| formula | system | theory | remark | result |
|---|---|---|---|---|
| alumina | struck Al lattice atom, corundum, CN = 6 (O), 190 atoms, 0 K, one run with E_PKA = 88.7 eV, direction [1 -0.1 -0.9 0.02], 42° off a PKA-to-ligand vector, impact parameter b = 0.5 Å to Al 2.8 Å ahead | HSE06 on r2SCAN geometries | not checked against measurements | energy stored in the relaxed damage 7.15 eV |
| slab model of the antipolar orthorhombic Pbca HfO2 (210) surface (free-standing, 3 cation layers) | hkl relative to a 10.0 Å × 5.2 Å × 5.0 Å cell, unpassivated | LDA on r2SCAN+rVV10 geometries | not checked against measurements; it may have no barrier to the lower form; only metastable | surface energy (mean of both faces) 2.12 J/m2; energy relative to the bulk monoclinic (P21/c) phase 1635.3 meV per cation; magnitude of the difference between its faces' vacuum levels 0.04 eV |